DFT results

With evGW0@r2SCAN, we obtain for HgCdZn2S3Se (space group No. 6) (biaxially strained by -1.2% in the (001) plane) a computed energy gap of 1.6 eV.
Calculations on MoS3 (molybdenum trisulfide) (space group No. 74) with HISS yield a computed energy gap of 0.0 eV.
With mBEEF, we obtain for Sc2HgSe4 (space group No. 111) a computed energy gap of 1.4 eV.
With HSE06, we obtain for CaLaAu2As2 (space group P-3m1) a computed energy gap of 0.0 eV.
With B3LYP, we obtain for BeMg3Te4 (space group No. 215) a computed energy gap of 3.7 eV.
Calculations on Sr3Zn3BiAs2H3 (space group R3) (at 2.5 GPa) with HSE06 yield a computed energy gap of 1.9 eV.
With optB88-vdW, we obtain for Ba2Zn2SiPb (space group No. 38) a computed energy gap of 0.0 eV.
With SCAN0, we obtain for Ga6P3As2Sb (space group No. 156) a computed energy gap of 1.1 eV.
With DD-RSH-CAM, we obtain for 2H-tungsten disulfide (space group No. 194) (biaxially strained by -0.75% in the (0001) plane) a computed energy gap of 1.6 eV. Experiment gives unstrained WS2 (2H, P63/mmc) a band gap of 1.4 eV (bulk, indirect).
Calculations on Co2RuFeZr2Sc2 (space group No. 107) (biaxially strained by +2.4% in the (001) plane) with AM05 yield a computed energy gap of 0.0 eV.
With HSE06, we obtain for Li3SiF7 (space group No. 8) a computed energy gap of 9.4 eV.
With r2SCAN+D3(BJ)-ATM, we obtain for pyrochlore lutetium hafnate (space group No. 227) a computed energy gap of 3.2 eV.
Calculations on Al2PAs (space group No. 115) with PBE0-1/3 yield a computed energy gap of 3.0 eV.
With HSE06, we obtain for AgPN2 (space group I-42d) a computed energy gap of 3.4 eV.
With r2SCAN+D3(BJ), we obtain for In2TeSe (space group No. 1) a computed energy gap of 0.9 eV.
Calculations on Pb3Sn3S2Se4 (space group P-3m1) with rev-vdW-DF2 yield a computed energy gap of 0.0 eV.